Calculated properties

At the r²SCAN level, molybdenum (Mo) (+2.4% uniaxial strain along [001]) (remark: doubtful) shows an energy relative to the unstrained cell of 11.57 meV/atom. According to PBEsol, YTaBi2O8 (space group Immm) has an elastic Debye temperature of 382.2 K. According to r²SCAN, Mg2SnSe4 (space group Fd-3m) (+0.8% biaxial strain in the (001) plane) has a density of 4.609 g/cm³, a mean distance to the nearest neighbour of 2.608 Å, a shortest distance from Se to its first shell of neighbours of 2.574 Å, a longest distance from Se to its first shell of neighbours of 2.712 Å and a strain normal to the (001) plane of -0.985 %. At the PBEsol level, VNiGe (space group P4/nmm) shows a density of states within about 0.2 eV of the Fermi level of 1.083 states/eV per atom. According to TASK, SrCu3InTe4 (space group Ama2) has an electron effective mass of 0.54 m_e. According to r²SCAN, VNi7Ge2 (space group I4/mmm) (at 6 GPa) has a lattice constant a of 3.527 Å, a lattice constant c of 19.13 Å, a density of 8.473 g/cm³, a mean distance to the nearest neighbour of 2.363 Å, a shortest distance from Ni to its first shell of neighbours of 2.325 Å and a longest distance from Ni to its first shell of neighbours of 2.494 Å. At the GLLB-SC level, C6H6N2O4S (space group Cc) (+0.75% shear strain between [001] and [010]) (remark: doubtful) shows a hole mass (harmonic mean over directions) of 3.147 m_e. At the optB88-vdW level, BaSrGe2Se4 (space group P2/m) (on the lattice of BaSrSn2Se4) shows a calculated smallest direct gap of 1.350 eV. According to PET-OMat-S (machine-learned potential), BaSn3S4 (space group Cmmm) (remark: without LO-TO splitting) has a highest zone-center phonon of 241 cm-1. According to OFR2, CaY3Al8 (space group R3m) has a density of states within about 0.4 eV of the Fermi level of 0.529 states/eV per atom. At the rVV10 level, C2H6Mg (space group P2_1/c) shows a volume of 8.5 Å³/atom. At the r²SCAN level, NbCoSi (space group F-43m) (remark: without LO-TO splitting) shows a highest zone-center phonon of 336 cm-1.